First-principles data

HISS gives an O vacancy near the interface of nitrided SiO2 on the polar faces of 4H-SiC (5.4 Å into the amorphous SiO2 from interface 2, the C face, (000-1), of 4H-SiC against nitrided SiO2, at a site bonded to 2 Si) (remark: one site in one model; the carrier is trapped on other atoms nearby; its rebonding leaves an atom further out short of a bond; the same calculation in HSE06 missed its lab check) a trap energy E_T − E_V for the +1/0 transition, with E_V of 4H-SiC of 2.12 eV. PBE0-D4//rev-vdW-DF2 predicts that solid Cu(C14H28N3OS)2 (C14H28N3OS has SMILES CC(C)N(C(=O)N=C([S-])N(C(C)C)C(C)C)C(C)C) (molecular crystal, space group P-1, 1 formula unit per primitive cell) (remark: the same calculation in rev-vdW-DF2 missed its lab check on differences between like compounds) has a sublimation enthalpy ΔH_sub at 298 K of 171.9 kJ/mol. harmonic transition-state theory on r²SCAN+rVV10//rev-vdW-DF2 predicts that the reaction RuCp2* + O* → Ru(cyclo[CCHCHCHCH])(Cp)* + OH* on Ru(10-15) precovered with 8.9 O per nm² (1.69 nm² cell) (remark: the same calculation in rev-vdW-DF2 missed its lab check on clean surfaces' barriers; the layer rearranges into a higher form than its reference, and a lower one may exist; an adsorbate's ring lies on the surface, and has nearly left its metal; the layer rearranges into a lower form than its reference; the layer has a lower arrangement that the search missed; the barrier may be far too high, as the path may not begin at the reactant's lowest pose; the search may have missed a lower arrangement of the layer; may be too fast, as any rise to the separated fragments isn't counted) has a log10(k_f/s⁻¹) at 200 °C, per site at unit coverages of -7.3, a log10(k_f/s⁻¹) at 300 °C, per site at unit coverages of -3.9 and a log10(k_f/s⁻¹) at 400 °C, per site at unit coverages of -1.4. PBEsol on r²SCAN+rVV10 geometries predicts that a free-standing (111) film of 6 cation layers cut from monoclinic (P21/c) ZrO2 (bare, doped with 1 Si for Zr per 49 Å² cell, dopants in the outermost cation layer) (remark: the same calculation in r2SCAN+rVV10 missed its lab check) has a segregation energy relative to the film center (negative = favorable) of -1.614 eV per Si. r2SCAN predicts that a lanthanum–lanthanum defect pair (La_Al–La_Al) in α-alumina (charge 0) (remark: such values missed their lab check) has an initial-state O 1s core-level binding energy shift relative to the pristine crystal for an atom 1.4 Å from the defect center of -0.78 eV, an initial-state O 1s core-level binding energy shift relative to the pristine crystal for an atom 1.8 Å from the defect center of 0.04 eV, an initial-state O 1s core-level binding energy shift relative to the pristine crystal for an atom 2.2 Å from the defect center of -0.17 eV, an initial-state O 1s core-level binding energy shift relative to the pristine crystal for an atom 2.4 Å from the defect center of 0.45 eV, an initial-state O 1s core-level binding energy shift relative to the pristine crystal for an atom 2.8 Å from the defect center of -0.41 eV and an initial-state O 1s core-level binding energy shift relative to the pristine crystal for an atom 2.9 Å from the defect center of -0.37 eV. r²SCAN+rVV10 gives a C atom (in a molecule with no bond to the surface; bonded to 2 H, N and C; one of 4 alike) of intact adsorbed Hf(NEtMe)4 on α-cristobalite SiO2(101) with 2.4 OSiMe3 and 2.4 OH per nm² (coverage 0.61 per nm²) (remark: one of several forms of this termination) a C-H bond length (min) of 1.09 Å, a distance from C to its farthest bonded H neighbor of 1.10 Å, a C–N bond length of 1.45 Å, a C-C bond distance of 1.53 Å and a vertical distance above the highest heavy atom of the adsorbate-free surface of 4.3 Å. r2SCAN predicts that an O atom (bonded to 1 In and 3 Zn; 2.02 Å from the defect) at interstitial H (charge +1; as a hydroxyl; nearest metals Zn at 2.2 Å, Zn at 2.3 Å, Zn at 2.5 Å, Zn at 2.7 Å and Zn at 2.7 Å) in non-crystalline In-Zn oxide of metal composition In:Zn = 1:3 (remark: not checked against measurements; a learned potential made the glass; without the cell's charged background, about 0.2 eV higher per unit of positive charge; with the core hole its sign may differ) has an initial-state O 1s core-level binding energy shift relative to the O average in the defect-free film of -0.01 eV and a change in the atom's initial-state O 1s binding energy on introducing the defect of 0.23 eV. LAK on r²SCAN geometries predicts that an In atom (bonded to 5 O; 3.53 Å from the defect) at an O vacancy (charge +2; the missing O was bonded to 3 In and 1 Zn; nearest metals In at 2.5 Å, In at 2.6 Å, Zn at 2.7 Å, In at 2.9 Å and In at 3.4 Å) in amorphous In-Ga-Zn oxide (In:Ga:Zn = 3:1:1) (remark: such values missed their lab check, which had only other elements; a learned potential made the glass) has a ¹¹⁵In quadrupole coupling C_Q (eQV_zz/h) of 113 MHz. LAK on r²SCAN geometries gives an O atom (bonded to 3 In and 1 Zn; 3.22 Å from the defect) at interstitial H (charge -1; as a hydroxyl; nearest metals Zn at 2.5 Å, In at 2.6 Å, In at 2.8 Å, In at 2.9 Å and In at 3.3 Å) in amorphous 10:1:1 indium-gallium-zinc oxide (remark: such values missed their lab check; a learned potential made the glass; it may ionize in a larger cell; metals trap two of the electrons, and in HSE06 such forms are almost never as stable as charge +1; the sign means little, as η is near 1) a nuclear quadrupole coupling constant C_Q of ¹⁷O of -2.33 MHz. LAK on r²SCAN geometries predicts that an In atom (bonded to 6 O; 3.90 Å from the defect) at an O vacancy (charge +2; the missing O was bonded to 1 In and 2 Zn; nearest metals In at 2.2 Å, Zn at 2.3 Å, Zn at 2.5 Å, In at 3.2 Å and In at 3.7 Å) in amorphous In-Zn oxide (In:Zn = 5:1) (remark: such values missed their lab check, which had only other elements; a learned potential made the glass) has a ¹¹⁵In quadrupole coupling C_Q (eQV_zz/h) of 333 MHz. HSE06 (partly with r²SCAN force constants) + T-matrix and Boltzmann transport predicts that an interstitial sodium atom (Na_i) in B4 zinc oxide (charge +1, no free-carrier scattering, 1e20 defects/cm³) (remark: the same calculation in r2SCAN missed its lab check on dopants that give free carriers; the defect's scattering is probably a little low) has a mean phonon scattering rate at 1.5 THz due solely to defect-induced IFC changes of 1.8 ns⁻¹, a mean phonon scattering rate at 2 THz due solely to defect-induced IFC changes of 6.7 ns⁻¹, a mean phonon scattering rate at 3 THz due solely to defect-induced IFC changes of 59 ns⁻¹ and a mean phonon scattering rate at 4 THz due solely to defect-induced IFC changes of 80 ns⁻¹. rev-vdW-DF2 gives TiF4 adsorbed on Al-terminated γ-TiAl(110) precovered with 17.5 F per nm² (1.37 nm² cell) (remark: the surface itself rearranges; the layer rearranges into a lower form than its reference; an adsorbed state may be short-lived; the layer has a lower arrangement that the search missed; the search may have missed a lower arrangement of the layer; may include a further rebuilding of the surface) a maximum Ti-F bond length within the adsorbate of 1.77 Å. r²SCAN+rVV10 predicts that layered hexagonal (held flat) AlN with Sr on 4.17% of the cation sites and Zr on 4.17% of the cation sites (stress-free, one quasi-random Al44Sr2Zr2N48 cell) has an average Bader charge of Al of 2.52 e, an average Bader charge of Sr of 1.35 e, an average Bader charge of Zr of 2.33 e and an average Bader charge of N of -2.46 e. rev-vdW-DF2 predicts that the reaction MoI4* + Si* → MoI3* + SiI* on Si-terminated Mo3Si(110) precovered with 17.7 Si per nm² (1.35 nm² cell) (remark: this method missed its lab check on clean surfaces' barriers; the surface itself rearranges; the search may have missed a lower arrangement of the layer; the path may rise further; only an estimate, as no saddle converged) has an energy barrier measured from the isolated adsorbed reactants of 0.63 eV and a reverse barrier referenced to the products adsorbed separately of 1.84 eV. r²SCAN+rVV10 + harmonic transition-state theory on rescaled r²SCAN geometries and vibrations predicts that C migration by the interstitial mechanism in Ta2N [P-31m] (at rest C takes a site of N and pushes that atom out, in the fastest direction, within the (001) plane) (remark: not checked against measurements; the lowest interstitial has a host atom off its site, which may take a high barrier to reach; in the undisturbed crystal it would dissolve less, bind to vacancies more strongly and perhaps move faster; reaching this path from the most stable site may cost more) has a log10 of the diffusion coefficient in m²/s at 100 °C of -50.7, a log10 of the diffusion coefficient in m²/s at 400 °C of -31.3, a log10 of the diffusion coefficient in m²/s at 800 °C of -22.4, an activation energy for diffusion from the Arrhenius slope at 400 °C of 3.21 eV and a log₁₀[D₀/(m² s⁻¹)] at 400 °C of -7.3. HISS + one-dimensional multiphonon theory with HSE06 coupling gives a vacancy–iron defect pair (V_N–Fe_Ga) in α-gallium nitride (net spin 5 μB at charge +3 and 4 μB at charge +2, in a metastable form at charge +2) (remark: other routes probably dominate; the repulsion is overstated; such values missed their lab check badly, and real capture can be far faster) a hole-capture cross section of the +2 charge state at 300 K, direct multiphonon process of 2.7e-21 cm². LAK on r²SCAN geometries gives the O atom (of those within 4 Å) whose 1s level changes most at an O vacancy (charge +2) in non-crystalline In-Zn oxide of metal composition In:Zn = 2:1 (remark: such values missed their lab check; a learned potential made the glass; some sites aren't minima in HSE06; some sites include a lasting rearrangement of the glass) a mean magnitude of the ¹⁷O quadrupolar coupling constant C_Q over 35 sites of 2.94 MHz, a lower end of the range of ¹⁷O C_Q magnitudes across 35 sites of 1.26 MHz, an unsigned ¹⁷O QCC (C_Q), max. over 35 sites of 5.48 MHz, a 1σ variation over 35 sites in the unsigned ¹⁷O NMR quadrupolar coupling C_Q of 1.16 MHz, a mean absolute ¹⁷O NQCC (C_Q) for the 4 sites with a first coordination shell of 2 In and 1 Zn of 4.80 MHz and a mean absolute ¹⁷O NQCC (C_Q) for the 3 sites with a first coordination shell of 2 In and 2 Zn of 2.01 MHz. ωB97M-V/SMD//B3LYP-D4 predicts that the aqueous oxidation of the Ge-Ge bond of GeH(GeH3)(SiH3)-GeH3 (a cluster model of SiGe) by H2O2 (3 further explicit waters, etchant at 1 mol/L, one-step oxidation) (remark: this method missed its lab check; ωB97M-V's barriers for Ge and SiGe are far above those from measured etch rates) has a log10 of the Eyring rate constant per bond (s⁻¹) at 25 °C and 1 M etchant of -17.5 and a log_10 of the second-order transition-state theory rate constant per bond in M⁻¹ s⁻¹ (25 °C, dilute limit) of -17.5. r²SCAN+rVV10 with HSE06 band edges predicts that indium at the germanium position (In_Ge) in triclinic Ge4Se3S [No. 2] (an ordered alloy, on the 2i site with 1 S + 2 Se neighbours at a mean 2.53 Å) (remark: this method missed its lab check) has an E(0/1-) - E_VBM of 0.49 eV and an E_CBM - E(0/1-) of 0.96 eV. TASK on r²SCAN geometries gives F-43m InAs containing 5.6×10²⁰ cm⁻³ of Sc_In defects (3.12% of In sites) (periodic array of neutral dopants, at the undoped r2SCAN+rVV10 lattice, no spin-orbit coupling) (remark: not checked against measurements) a mean energy of the Sc d level in the conduction band relative to the VBM of 2.47 eV, a minimum energy E_min of the Sc d-derived band in the CB (vs. VBM) of 2.19 eV, an E_top − E_VBM for the Sc d level in the conduction band of 3.06 eV, a filling factor of the Sc d level inside the conduction band (CB) of 0.0 % and a degree of localisation on Sc of the Sc d level in the conduction band of 47 %. B3LYP-D4/C-PCM with 12 explicit outer waters gives aqueous [VO(C5H7O2)(H2O)3]⁺ (octahedral, doublet, ligand bound by 2 carbonyl O; ligand, in any protonation state: acetylacetonate) a mean V–O(carbonyl) bond length of 1.993 Å, an average vanadium–oxo bond length of 1.604 Å, a mean V–O(water) bond distance of 2.098 Å, a number of solute–outer water hydrogen bonds with the solute as donor of 6 and a H-bond count with outer waters (solute as acceptor) of 3. rev-vdW-DF2 + harmonic transition-state theory predicts that inward migration of carbon at the Si/Ti-terminated (0001) surface of Ti5Si3 (2.1 C atoms/nm², from its most stable site up to 2.15 Å deep to that 2.15 to 4.3 Å deep) (remark: not checked against measurements) has a rate constant at 200 °C expressed as log₁₀(k/s⁻¹) of -25.2, a rate constant at 300 °C expressed as log₁₀(k/s⁻¹) of -18.5 and a rate constant at 400 °C expressed as log₁₀(k/s⁻¹) of -13.8. harmonic transition-state theory on RPBE//rev-vdW-DF2 gives the reaction Rh(MeCp)(chd)* → Rh(cyclo[CH2CHCHCHCHCH])(MeCp)* + H* on Rh(111) precovered with 7.6 CO per nm² (1.57 nm² cell, chd: 1,3-cyclohexadiene) (remark: the barrier may be too high, as the path starts above the reactants' lowest state; may be too fast, as any rise to the separated fragments isn't counted; the reactant is unbound in this method, so this means little) a base-10 logarithm of the forward reaction rate constant in s⁻¹ at 200 °C of 12.1, a base-10 logarithm of the forward reaction rate constant in s⁻¹ at 300 °C of 12.3 and a base-10 logarithm of the forward reaction rate constant in s⁻¹ at 400 °C of 12.4. RPBE//rev-vdW-DF2 predicts that SiH3N(CH3)2 adsorbed on Co/Si-terminated CoSi(100) precovered with 1.9 (Cp) per nm² (1.56 nm² cell) (remark: the same calculation in rev-vdW-DF2 missed its lab check on clean surfaces; it may split as it lands) has a ΔE_ads (negative for stable adsorption) of -0.42 eV. LAK on r²SCAN geometries gives a Zn atom (bonded to 4 O; 3.82 Å from the defect) at interstitial H (charge +1; as a hydroxyl; nearest metals Ga at 2.2 Å, Zn at 2.3 Å, Zn at 2.3 Å, Zn at 2.7 Å and Zn at 2.8 Å) in amorphous 1:3:6 indium-gallium-zinc oxide (remark: such values missed their lab check; a learned potential made the glass; includes a lasting rearrangement of the glass) a nuclear quadrupole coupling constant C_Q of ⁶⁷Zn of -21.3 MHz. PBEsol predicts that a step kink (step edge ∥ [1-11]) on the (110) surface of cubic nickel monoaluminide [No. 221] (unreconstructed, from the vicinal (10 7 -2) surface with kinks 11.6 Å apart and terraces 8.5 Å wide, the sort of kink that has 0.5 fewer Al atoms than the crystal and its terraces would have, for the Ni atom with 8 neighbours within 2.98 Å) has an outward displacement from the bulk position normal to the vicinal surface of -0.21 Å, a mean bond-length relaxation (d − d_bulk)/d_bulk of -3.4 % and a mean energy of the filled d states (E_F set to zero) of -1.78 eV. r2SCAN predicts that a Ga atom (bonded to 4 O and 1 H; to 5 O without the defect; 2.07 Å from the defect) at an O vacancy holding one H (charge +1; as H on metal; the missing O was bonded to 2 In and 2 Ga; nearest metals Ga at 2.1 Å, In at 2.2 Å, Ga at 2.4 Å, In at 2.9 Å and In at 3.4 Å) in non-crystalline In-Ga oxide of metal composition In:Ga = 1:1 (remark: such values missed their lab check; a learned potential made the glass; the structure isn't a minimum in HSE06) has a gallium-71 quadrupolar coupling C_Q of 17.4 MHz and an EFG asymmetry parameter η of 0.38. PBEsol + non-self-consistent spin-orbit coupling on rescaled r²SCAN geometries predicts that an unsupported nanowire of diameter 0.48 nm with its axis along [100], made of cubic purple plague [No. 225] (6 atoms per repeat, as Al4Au2, 300 K, current along the wire) (remark: not checked against measurements; gapped, so only thermal carriers conduct and the value is very unsure) has a ballistic conductance of 0.441 G₀, a ballistic conductance per unit cross-sectional area of 0.190 ×10¹⁵ S/m², a ballistic conductance per unit area relative to bulk of 0.287 and a conductivity ratio σ/σ_bulk assuming equal, constant relaxation times of 0.0913. transition-state theory on r²SCAN+rVV10 with PBEsol's prefactor gives Ni/Nb(110), single adatom at a close-packed step (remark: this method missed its lab check on barriers; the slab's magnetism may be an artefact) a Γ_hop per path for step descent at 25 °C of 2.6e-06 s⁻¹, a Γ_hop per path for step descent at 100 °C of 0.010 s⁻¹, a Γ_hop per path for step descent at 250 °C of 130 s⁻¹ and a Γ_hop per path for step descent at 400 °C of 23000 s⁻¹. r2SCAN gives the 12 O atoms (those within 4 Å of the defect) at an O vacancy (charge 0; the missing O was bonded to 2 In and 2 Ga; nearest metals Ga at 1.7 Å, In at 1.9 Å, Ga at 2.6 Å, In at 2.7 Å and Ga at 3.6 Å) in amorphous 2:3:1 indium-gallium-zinc oxide (remark: not checked against measurements; a learned potential made the glass) an initial-state ⟨E_B(defect) − E_B(no defect)⟩ for the O 1s level of the same atoms of 0.07 eV. HSE06-D3(BJ)//r²SCAN+rVV10 gives the reaction AsH3(g) → AsH2* + H* (dissociative adsorption; AsH2 goes to the Ge atom and H to the P atom) at the two atoms of one dimer (bare Ge and bare P) on bare germanium (001) wafer surface, 2×1 reconstructed (2.56 nm² cell) (remark: r2SCAN+rVV10 missed its lab check on barriers; its electronic state is in doubt; the adsorbed state is at another site) an activation energy from the adsorbed state of 0.97 eV. HSE06 predicts that interstitial H in the near-interface region of the HfO2/Ga-terminated GaAs(001) system (2.5 Å into the GaAs from interface 2, the lower cation-terminated (001) face of GaAs against HfO2, bonded to 1 As at charge +1, bonded to 1 Ga at charge -1) (remark: one site in one model; a metastable level; this method missed its lab check) has a +1/0 CTL relative to the GaAs VBM of 1.21 eV, an E_C − E_t (+1/0, GaAs) of 0.04 eV, a trap energy E_T − E_V for the +1/0 transition, with respect to the a-HfO2 valence band of 3.42 eV and an energy from the +1/0 transition level up to the amorphous HfO2 CBM of 2.13 eV.